Simulation summary

Q: What does r2SCAN+rVV10 with HSE06 band edges give for the Cmce FeSi2(010)/Cmcm BaCu4S3(010) interface?
A: The valence offset (film less substrate) is 0.00 eV and the conduction offset (film less substrate) is 0.76 eV.